trigonal Ba1 Li2 Mg1 O8 P2 (space group P3̄) was studied in PBEsol+D3, where its ΔHf equals -2.8 eV per atom.
A sheet of SnGeBi4Te8 (space group Cm) (1 layer) was studied in PET-OMat-S+D3(BJ) (machine-learned potential), where its ΔHf equals -0.1 eV per atom.
A nanosheet of monoclinic Mo1 Re1 S2 Te2 (space group Cm) (1-layer-thick film) was studied in PBE+rVV10L (remark: doubtful: it includes the strain energy of another functional's geometry), where its ΔHf equals -0.3 eV per atom.
Within MACE-MPA-0 (machine-learned potential), low-cristobalite gallium(III) phosphate is found to have a ΔHf of -2.3 eV per atom. In experiments on GaPO4 (trigonal, P3121), the formation enthalpy is -1413 kJ/mol, or -2.441 eV/atom.